Simulation summary

Gd2HfO5 (Cmcm), (1 1 0) slab, outermost layer 3 O, subsurface Hf, from the bulk band edges / HSE06 / IP 6.63 eV
Ba2SrWO6 (C2/m), (1 1 -1) slab, outermost layer O, subsurface SrWO2, from the bulk band edges / HSE06 / IP 6.20 eV
Sr3NF3 (Pm-3m), (2 1 0) slab, outermost layer F (out of SrF2), subsurface SrF (out of Sr2NF) and SrF2, from the bulk band edges / HSE06 / IP 3.52 eV
AgHfO(PO4) (C2/c), (1 1 -1) slab, outermost layer O, subsurface Hf, from the bulk band edges / r2SCAN / IP 6.73 eV
NaAu(CN3S2)2·3H2O (P-1), (0 0 1) slab, outermost layer H, subsurface O, from the bulk band edges / r2SCAN+rVV10 / IP 4.88 eV
rhombohedral CsGeCl3 (R3m), (10-10) surface, ending in 2 Cl over CsGe, from the bulk band edges / r2SCAN+rVV10 / IP 4.99 eV
2H-GaAs, (11-20) slab, outermost layer GaAs, subsurface GaAs, from the bulk band edges / HSE06 / IP 5.14 eV; vs experiment: GaAs (F-43m): ionisation energy 5.56 eV
ordered PbZr0.5Ti0.5O3 (P4mm), (1 1 0) slab, outermost layer half a layer of Pb2O2, subsurface ZrTiO4, from the bulk band edges / r2SCAN / IP 5.81 eV
RbBa2(N3)5 (P2/c), (10-2) surface, ending in N over N and Ba, from the bulk band edges / HSE06 / IP 6.33 eV
Bi4MnS7 (C2/m), (3 1 -1) slab, outermost layer S, subsurface Bi, from the bulk band edges / HSE06 / IP 5.34 eV
BaY2PtO5 (P4/mbm), (0 0 1) slab, outermost layer half a layer of O, subsurface BaPt, from the bulk band edges / HSE06 / IP 5.29 eV
MgP2 (P43212), (0 0 1) slab, outermost layer Mg, subsurface P, from the bulk band edges / HSE06 / IP 5.05 eV